Computed values

r²SCAN+SOC gives Ti3Pd5 in P4/mmm, #123 a density of states within about 0.4 eV of the Fermi energy of 0.699 states/eV per atom.